Simulation summary

α-OSn (space group P4/nmm, no. 129), nearest-neighbor K_Sn–H_i pair, net charge 0, C1 with pseudo-Cs symmetry; PBEsol at r²SCAN's lattice (remark: the structure may be metastable in r2SCAN); bond length H-O (at the defect) 0.998 Å